DFT results

We ran r2SCAN+rVV10 on Rb2SrCdP2 [Pmc21] and found that its E_hull is 12 meV per atom, its crystal binding energy relative to isolated atoms is 2.70 eV/atom and its mass per unit volume is 4.25 g/cm^3.